Mo3WN4 in P-6m2 / DFT-PBEsol / E_form: -0.60 eV per atom
AlGa5Te3Se3, sheet / DFT (LDA) (remark: doubtful: the cell and its end members may not have kept one structure) / alloy formation energy referenced to the corresponding Al2TeSe and Ga2TeSe sheets: 6.807 meV per atom
2H-SnS2 in P-3m1, sheet, 1 layer / DFT-HSE06 / ionization potential: 7.35 eV; vs expt.: SnS2 (P-3m1): ionisation energy = 6.44 eV (single crystal, 300 K, slight surface contamination, possible band bending, XPS)
SnSi4C5 in P3m1, N substituting for C (site 4 of 5), 20% N / DFT-PBEsol / length of lattice vector a: 3.180 Å / lattice constant c: 12.84 Å / average nearest-neighbor distance at the 4-coordinate dopant site: 1.899 Å / lattice volume change on a per-atom basis: -1.330 %
SnSiO4 in P21/c, (010) surface, 9.1 Å film / HSE06@PBE / conduction band minimum below the vacuum level: 5.46 eV
L12 Fe3Ga in Pm-3m / DFT-PBE / magnetic moment per atom: 1.72 Bohr magnetons per atom
GaIn2Te2Se(11-20) surface in P3m1, 8.4 Å slab / revPBE / WF: 4.14 eV
MgO / DFT-HSE06 / calculated bandgap: 6.43 eV; vs expt.: band gap = 7.7 eV (direct, optical)
W3VTa2(010) surface in Cmmm, 9.0 Å slab / DFT-PBEsol / surface energy: 3.03 J/m^2
MnP-type NiGe(100) surface, 10.6 Å slab / DFT-PBE (remark: doubtful: it includes the strain energy of another functional's geometry) / surface energy: 1.66 J/m^2
IrRu in C2/m / PET-MAD-S 1.6 (machine-learned potential) / E_form: -0.01 eV per atom
δ-AuSn in P63/mmc, neutral Au vacancy, 32-atom cell, Sn-rich / DFT-PBEsol (remark: doubtful) / E_f: 0.20 eV